DFT results

m-hafnium oxide, complex of S incorporated on the O sublattice and an O vacancy defect, defect charge 0, O site with CN = 3, host d(O–Hf) = 2.04–2.14 Å; r2SCAN meta-GGA (remark: such values missed their lab check); initial-state O 1s core-level binding energy shift relative to the pristine crystal for an atom 3.5 Å from the defect center (higher value of 2 inequivalent site types at that distance) 0.26 eV; O 1s binding energy shift from the defect-free crystal in the initial-state approximation, for one atom 3.8 Å from the defect centre (lower value of 2 site types at this distance) -0.01 eV; initial-state O 1s core-level binding energy shift relative to the pristine crystal for an atom 3.8 Å from the defect center (higher value of 2 inequivalent site types at that distance) 0.06 eV; O 1s ΔBE (initial state, defective minus perfect crystal, 2-atom average at 4.0 Å from the defect center) 0.11 eV; initial-state O 1s core-level binding energy shift relative to the pristine crystal for an atom 4.1 Å from the defect center 0.18 eV
the reaction Ru(C2H5)Cp(CO)2* → Ru(C2H4)Cp(CO)2* + H* on Ru(0001) precovered with 10.1 O per nm², 1.59 nm² cell; harmonic transition-state theory on optB88-vdW//rev-vdW-DF2 (remark: the same calculation in rev-vdW-DF2 missed its lab check on clean surfaces' barriers; any barrier to entering the layer is left out; may be too fast, as any rise to the separated fragments isn't counted); log10 of the probability of reaction per impinging gas molecule at 300 °C, provided the layer does not block it -0.5
an isolated pair of neutral B and C atoms, lowest electronic state found, spin-unrestricted; scalar-relativistic r2SCAN; net number of unpaired spins at a separation of 0.05 Å 1; net number of unpaired spins at a separation of 0.07 Å 1; net number of unpaired spins at a separation of 0.1 Å 1; net number of unpaired spins at a separation of 0.125 Å 1; net number of unpaired spins at a separation of 0.15 Å 1; net number of unpaired spins at a separation of 0.2 Å 1
β-ZrF4(100), ligand transfer F* + SiCl(CH3)3 → Cl* + SiF(CH3)3, which hands Cl to a top Zr atom (originally bonded to 6 F), 1.54 nm² cell; ωB97M-V//r2SCAN+rVV10 (remark: not checked against measurements); adsorption energy of the reactant in the initial state, negative when bound -1.08 eV; energy of the separated products relative to the separated reactants -0.11 eV; energy of the adsorbed product state with respect to the separated reactants -1.03 eV; desorption energy of the volatile product 0.93 eV
ordered Si₀.₅Ge₀.₅ [F4̄3m, #216], primary Si recoil, 10.9 eV PKA bonded to 4 Ge, 144-atom supercell, 0 K, recoil along [0.34 0.92 -1], 49° from the direction to a bonded neighbor, impact parameter 1.0 Å relative to the Si atom 3.8 Å ahead, single trajectory; r2SCAN molecular dynamics; potential energy relative to the perfect crystal at 415.38 fs 8.63 eV
gaseous SbCl2(SH)⁺, doublet, cation of: dichloro(sulfanyl)antimony; ωB97X-D3(BJ); shortest Sb–Cl bond length (central atom to ligand) 2.274 Å; longest Sb(center)–Cl(ligand) distance 2.341 Å; R_Sb–S 2.522 Å; angle between two Sb–Cl bonds 98 deg; minimum Cl-Sb-S angle 71 deg; maximum Cl-Sb-S angle 95 deg
amorphous 3:1:2 indium-gallium-zinc oxide, O atom (bonded to 1 In and 2 Ga; 3.47 Å from the defect) at an O vacancy (charge +2; the missing O was bonded to 2 In and 1 Zn; nearest metals Zn at 2.0 Å, In at 2.3 Å, In at 2.6 Å, Ga at 3.2 Å and Zn at 3.3 Å); HSE06 on r2SCAN geometries (remark: such values missed their lab check; a learned potential made the glass); ¹⁷O QCC (C_Q) 6.39 MHz
NH₂/Rh(111) with 1.3 acac nm⁻² preadsorbed, 1.57 nm² cell, acac: acetylacetonate; RPBE//rev-vdW-DF2 (remark: the same calculation in rev-vdW-DF2 missed its lab check on clean surfaces; the clean surface's cell may differ in width); ΔE_ads relative to the clean surface (positive = weaker adsorption) 0.03 eV
one aluminum atom per cell adsorbed on CsCl-type NiAl(110), surface unit cell of area 93 Å²; r2SCAN meta-GGA (remark: not checked against measurements); share of surface-reflected electrons that conserve k∥ 0.66; R_inter (fraction of electrons reflected into another band) 0.07
a free-standing (001) film of 6 cation layers cut from anatase (I41/amd) TiO2, 2×2 cell, with 1 NH3 taken up on each face per 57 Å² cell; one-shot HSE06 on r2SCAN+rVV10 orbitals and geometries (remark: this method missed its lab check; sensitive to the arrangement of H; the k-mesh can miss a band edge); ionisation energy from the bulk band edge (mean of both faces) 8.80 eV
4-atom cluster of indium on an α-cristobalite SiO₂(101) slab terminated with 4.9 single silanols nm⁻², unreacted adsorbed state; rev-vdW-DF2 (remark: the same calculation in r2SCAN+rVV10 missed its lab check; a larger cell may hold a lower, longer shape; the flat form isn't level); energy of the heaped or upright form less the flat-lying form 0.36 eV
near-interface V_O, monoclinic HfO₂(001) on amorphous SiO₂, 5.9 Å into the monoclinic HfO2 from interface 1, total charge +2, reaction: H in the O vacancy + H on a nearby anion → the vacancy + H2; r2SCAN + transition-state theory with a kT/h prefactor (remark: one path at one site in one model; the reactants have a lower arrangement; not checked against measurements); log10 of the forward rate constant (s⁻¹) from the ZPE-corrected barrier at 125 °C 3.6; log10 of the forward rate constant (s⁻¹) from the ZPE-corrected barrier at 400 °C 7.6
theta-alumina [C2/m, #12], complex of an Al vacancy defect and an O vacancy defect, charge -2, spin 1/2, on the Al site with 4 O at a mean 1.77 Å and the O site with 3 Al at a mean 1.83 Å, about Cs symmetry, nucleus: Al with 4 O at 1.75 to 1.81 Å, 3.29 Å from the atom with the most spin; HSE06 hybrid DFT; aluminum-27 nuclear quadrupole coupling eQV_zz/h 6.24 MHz; ηQ 0.00; spin density integrated over the atom's Voronoi cell 0.009 electrons; local s-channel spin population (PAW-sphere projection) 0.003 electrons; p contribution to the site's PAW-sphere spin magnetisation 0.003 electrons; Nd↑ − Nd↓ in the atom's PAW sphere 0.001 electrons
m-zirconia, complex of F incorporated on the O sublattice and an O vacancy defect, charge 0, spin 1/2, on the O site with 4 Zr at a mean 2.21 Å and the O site with 3 Zr at a mean 2.09 Å, about C1 symmetry, nucleus: F with 3 Zr at 2.14 to 2.27 Å, part of the defect, 2.23 Å from the atom with the most spin; r2SCAN on HSE06 geometries; spin density integrated over the atom's Voronoi cell 0.040 electrons
Al(CH₃)₂* + MoCl₅* → Al(CH₃)₂Cl* + MoCl₄* on Mo(111); harmonic transition-state theory on rev-vdW-DF2 (remark: this method missed its lab check on barriers; a lower minimum lies just before the saddle; no saddle was found on the path; further bonds break past the saddle); 200 °C forward rate constant per site at unit coverages, log10(k/s⁻¹) 13.0; 300 °C forward rate constant per site at unit coverages, log10(k/s⁻¹) 13.1; 400 °C forward rate constant per site at unit coverages, log10(k/s⁻¹) 13.1
InGaZnO₄ in a low-density amorphous state at 4.75 g/cm³, O atom (neighbours Ga at 1.85 Å (which has 4 O), In at 2.13 Å (5 O), In at 2.14 Å (5 O)), sample 1, generated by quenching, no defect introduced, smeared by 1 eV, energy axis anchored to the peak position measured for ZnO; LAK with a full core hole on r2SCAN geometries (remark: such values missed their lab check; a learned potential made the glass); O K-edge onset energy (σ = 0.25 Mb) 531.60 eV; intensity-weighted mean energy of the O K-edge absorption (528–548 eV) 538.45 eV; energy position of peak 1 of 4 in the O K-edge X-ray absorption near-edge structure 533.9 eV; position of the 2nd of 4 oxygen K-edge absorption peaks 535.3 eV; O K-edge XAS peak energy E_peak (3rd of 4) 538.8 eV; O K-edge XANES peak energy (peak 4 of 4) 541.2 eV
trigonally bonded (sp²) a-BN, one He atom, at one cell's limiting aperture, a ring window of 7 B and 7 N atoms, centered 1.7 Å from the closest atom of the undeformed glass, nearest contact He–N 2.19 Å; PBE0-D3(BJ) on r2SCAN+rVV10 geometries (remark: not checked against measurements; the glass is a bond-switching model); gas permeation barrier, taken as the maximum insertion energy along the easiest path through the glass with respect to the free gas 1.03 eV; migration energy Em (deepest site to the peak of the lowest-barrier path across the glass) 1.08 eV
clean (0001) surface of β-Si₃N₄, surface Si atom (bonded to 3 N, and to N of the adsorbate; 0.2 Å below the adsorbate-free surface's top heavy atom) beside intact adsorbed HNMe2, surface coverage 0.67 nm⁻²; r2SCAN on r2SCAN+rVV10 geometries (remark: the surface is metastable, as it has a lower form); initial-state Bader charge of Si (no core hole) 3.03 e; net Bader charge of the core-ionized silicon atom, core-hole charge included 2.92 e
abstraction reaction AlF₃ + CH₃ → AlF₂ + CH₃F in the gas phase; PW6B95-D3(BJ)//ωB97X-D3(BJ) (remark: the same calculation in ωB97M-V missed its lab check on activation energies); activation enthalpy ΔH‡ at 298 K for the doublet pathway from isolated reactants 176.9 kJ mol⁻¹
amorphous In-Zn-O with In:Zn = 1:1, In atom (bonded to 5 O; 3.91 Å from the defect) at an O vacancy (charge 0; the missing O was bonded to 4 In; nearest metals In at 1.9 Å, In at 2.1 Å, In at 2.2 Å, In at 2.4 Å and Zn at 3.5 Å); LAK on r2SCAN geometries (remark: such values missed their lab check, which had only other elements; a learned potential made the glass; it may ionize in a larger cell); ¹¹⁵In NMR quadrupolar coupling parameter C_Q 201 MHz
Al(CH3)3 adsorbed on Al-terminated θ-CuAl2(001) precovered with 2.2 dmap per nm², 1.83 nm² cell, dmap: 1-dimethylamino-2-propoxide; rev-vdW-DF2 (remark: this method missed its lab check on clean surfaces; the surface itself rearranges; the clean surface's cell may differ in width; it binds differently on the clean surface); ΔE_ads relative to the clean surface (positive = weaker adsorption) -0.14 eV
Cu [Fm-3m], Nb migration by the vacancy mechanism, path: the lowest for long-range travel, on Cu's site, paired with a vacancy of Cu; RPBE; E_mig 0.57 eV
breaking of the Si-N bond by OH⁻(aq) in SiN_x modeled as the cluster Si(NH₂)F₂-NHSiH₃, explicit solvation by 3 further H2O, 1 mol dm⁻³ etchant, associative mechanism as an alternative to the lowest route found; LC-ωPBE-D3(BJ)/SMD//B3LYP-D4 (remark: this method missed its lab check; ωB97M-V's Si-N barriers are far below those from measured etch rates); Gibbs free energy of activation ΔG‡ at 25 °C for the greatest climb from the reactants or any previously reached minimum 57.1 kJ mol⁻¹
amorphous In-Ga oxide (In:Ga = 1:2), Ga atom (bonded to 5 O; 3.77 Å from the defect) at an O vacancy holding one H (charge +1; as H on metal; the missing O was bonded to 4 Ga; nearest metals Ga at 1.8 Å, Ga at 2.0 Å, Ga at 2.2 Å, Ga at 2.2 Å and Ga at 3.3 Å); HSE06 on r2SCAN geometries (remark: such values missed their lab check; a learned potential made the glass); ⁷¹Ga C_Q -14.8 MHz